Simulation summary

formula; theory; remark; result
gas-phase dissociative ionization e⁻ + AsCl2(NHtBu) → AsCl(NHtBu)⁺ + Cl + 2 e⁻; r²SCAN-D4//ωB97X-D3(BJ); not checked against measurements; thermochemical threshold energy at 0 K 10.07 eV
gas-phase reaction SiBr2(CH3)2 → SiBr2CH3 + CH3; RPBE//PBE0-D3(BJ); not checked against measurements; reaction enthalpy at 298 K 328.1 kJ/mol